DFT results

Crystal; System; Method; Remark; Result
amorphous InGaZnO4 quenched at 270 K/ps; "H atom (neighbours Zn at 1.69 Å (which has 4 O), In at 1.94 Å (5 O); nearest O at 2.39 and 2.48 Å) at an O vacancy holding one H (charge 0; as H on metal; the missing O was bonded to 1 In, 1 Ga and 1 Zn; nearest metals Zn at 1.7 Å, In at 2.1 Å, Ga at 2.5 Å, Zn at 3.2 Å and Zn at 3.5 Å)"; LAK on r2SCAN geometries; "not checked against measurements; a learned potential made the glass; this form is never the stable one in HSE06"; "isotropic hyperfine constant A_iso of ¹H 8.5 MHz; principal ¹H hyperfine coupling constant of least magnitude 7.6 MHz; intermediate-magnitude principal value of the ¹H hyperfine tensor 7.7 MHz; ¹H hyperfine coupling tensor principal component (largest in magnitude) 10.2 MHz"
clean molybdenum (110) surface; ordered monolayer of the alkyne C6H10 (R-C≡CH → RCC* + ½ H2, R = butyl); r2SCAN+rVV10 on rev-vdW-DF2 geometries; this kind of calculation missed its lab check; SAM packing density with the lowest energy per adsorbate (3.58 vs 4.09 vs 4.77) 3.58 molecules/nm²
amorphous HfO2 slab (OH density 6.7 nm⁻²) after MoOCl4 → MoOCl3(ads) + Cl(ads); reaction MoOCl3* + H2 → MoHOCl2* + HCl, 1.19 nm² supercell; HSE06-D3(BJ)//r2SCAN+rVV10; "not checked against measurements; a lower path may exist; one patch of a glass that a learned potential made; the precursor's own reaction is doubtful; the reference surface relaxed to a lower form"; "energy barrier with respect to the adsorbed state 1.21 eV; apparent activation energy relative to the separated reactants 1.17 eV"
Σ43 (335)[1-10] symmetric tilt grain boundary in fluorite NiSi2; -; DFT-r2SCAN; -; "nearest-neighbor Ni-Ni distance (shortest) 2.66 Å; minimum Ni-Si internuclear distance 2.21 Å; nearest-neighbor Si-Si distance (shortest) 2.31 Å"